With r2SCAN+U, we obtain for Ba2BiCoO6 [I4/mmm] a distance to the next valence band of its spin of 0.51 eV.
Calculations on Ca2MnO3Cl [P4/nmm] with r2SCAN+U+rVV10 yield a distance to the next valence band of its spin of 0.00 eV.
With r²SCAN, we obtain for BCaO5Ru [C2/c] a distance to the next valence band of its spin of 0.00 eV.
With r2SCAN+U+rVV10, we obtain for Br3FeTl [Pnma] a distance to the next valence band of its spin of 0.01 eV.
With r²SCAN, we obtain for CaCuSiO4·H2O [P21/c] a distance to the next valence band of its spin of 0.00 eV.
With r2SCAN+U, we obtain for Ca2O8Ta2V [C2/c] a distance to the next valence band of its spin of 0.00 eV.
Calculations on Br3HLa2 [C2/m] with r2SCAN+rVV10 yield a distance to the next valence band of its spin of 0.11 eV.
With r2SCAN+rVV10, we obtain for Tl2RuBr6 [C2/m] a distance to the next valence band of its spin of 0.39 eV.
Calculations on Na4MnTeO6 [C2] with r2SCAN+U yield a distance to the next valence band of its spin of 0.00 eV.
Calculations on YCrO3 (yttrium chromite) [R-3c] with r2SCAN+U yield a distance to the next valence band of its spin of 0.12 eV.
Calculations on AuCs2NiO4 [Fdd2] with r2SCAN+U+rVV10 yield a distance to the next valence band of its spin of 0.00 eV.
With r2SCAN+rVV10, we obtain for Te6Tl3U2Y [C2/m] a distance to the next valence band of its spin of 0.00 eV.